As substituting for Ge (site 1 of 3) in Ge3Si (Pmma) (1 in 24) was studied in r2SCAN meta-GGA, where its length of lattice vector a equals 3.961 angstrom, its lattice constant b equals 3.983 angstrom, its lattice constant c equals 11.21 angstrom, its mean dopant–neighbour distance over the 4 closest atoms equals 2.499 angstrom and its lattice volume change on a per-atom basis equals 0.317 %.